DFT results

* hcp Zn (P63/mmc, no. 194), [0001] axis strained by +2%, remaining dimensions unchanged: PET-OMat-S (machine-learned potential) lowest optical phonon frequency at Γ (imaginary shown as negative) 54.94 cm^-1